DFT results

At the PBEsol level, RuCoPtSi6 (Cmcm) (remark: doubtful: it includes the strain energy of another functional's geometry) shows a formation energy of -0.47 eV per atom. According to PBEsol, tetragonal RuTaBa2O6 (P4/mmm) has a formation energy of -2.58 eV per atom. According to r2SCAN+rVV10, tetragonal TaCrC2 (P4/mmm) has a formation energy of -0.37 eV per atom. According to MACE-MPA-0 (machine-learned potential), monoclinic Ga2Si2O7 (C2/c) has a formation energy of -2.50 eV per atom. According to LDA, tetragonal NbNa3O8 (I-42m) (remark: doubtful: it includes the strain energy of another functional's geometry) has a formation energy of -1.59 eV per atom. At the MACE-MPA-0 (machine-learned potential) level, cubic Ba2AsTaO6 (Fm-3m) shows a formation energy of -2.61 eV per atom. At the LDA level, orthorhombic Pb4SSe3 (Pmm2) (remark: doubtful: it includes the strain energy of another functional's geometry) shows a formation energy of -0.52 eV per atom. According to LDA, tetragonal In4Ag3 (I4/mmm) has a formation energy of 0.00 eV per atom. At the PET-OMat-S (machine-learned potential) level, monoclinic In3TlSb2Bi2 (Cm) shows a formation energy of 0.01 eV per atom. At the PBEsol level, trigonal ZrCe2O6 (P-3m1) shows a formation energy of -3.47 eV per atom. According to PBE, rhombohedral Nb6TaP7 (R-3m) has a formation energy of -0.62 eV per atom. At the TPSS level, rhombohedral Sn2Co3Ag3 (R3m) (FM ordering) (remark: doubtful: it includes the strain energy of another functional's geometry) shows a formation energy of 0.18 eV per atom. At the r²SCAN level, tetragonal RuNi (P4/mmm) shows a formation energy of 0.18 eV per atom. According to LAK, rhombohedral CdPbSiTe4 (R3m) (remark: doubtful: it includes the strain energy of another functional's geometry) has a formation energy of 0.05 eV per atom. According to SevenNet-0+D3(BJ) (machine-learned potential), orthorhombic Ti2LaKO6 (Amm2) has a formation energy of -3.18 eV per atom. According to MACE-MPA-0 (machine-learned potential), Sr2NbSnO6 (P4/m) has a formation energy of -2.63 eV per atom. According to PBE+U, Cs2KMn2O4 (Cmcm) has a formation energy of -1.72 eV per atom. According to PBE, PdCo2Si6 (P-3m1) (remark: doubtful: it includes the strain energy of another functional's geometry) has a formation energy of -0.36 eV per atom. According to PBEsol+D3, hexagonal AlGaIn2Se6 (P-6m2) has a formation energy of -0.51 eV per atom. At the r²SCAN level, tetragonal Ge2ZrSiO6 (P4/mmm) shows a formation energy of -1.96 eV per atom. According to LDA, monoclinic AlSc2BN4 (Pm) (remark: doubtful: it includes the strain energy of another functional's geometry) has a formation energy of -1.58 eV per atom. At the MACE-MPA-0 (machine-learned potential) level, trigonal TiYSO6 (P312) shows a formation energy of -2.34 eV per atom. According to PBE, orthorhombic Co4CrLa (Immm) has a formation energy of 0.11 eV per atom. According to LDA, tetragonal NbSi4C5 (I-4m2) (remark: doubtful: it includes the strain energy of another functional's geometry) has a formation energy of -0.04 eV per atom.